r²SCAN gives the Σ17(410)[001] STGB in bcc Mo a distance from the centre of the largest interstitial void to the nearest atomic nucleus of 2.27 Å.